crystal & space group & functional & result & measured \\
\hline
VO2 & P21/c & DFT-HSE06 & calculated E_g 2.03 eV & band gap = 0.7 eV (300 K) \\
intermetallic La6Th2Ru13Os3 & R-3m & DFT-r2SCAN & cell volume per atom 19.0 Å3/atom & - \\
Na2Ba7Si2S7 & P21/m & r2SCANh & cell volume per atom 32.0 Å3/atom & - \\
MnN & P-4m2 & DFT-r2SCAN & cell volume per atom 9.5 Å3/atom & - \\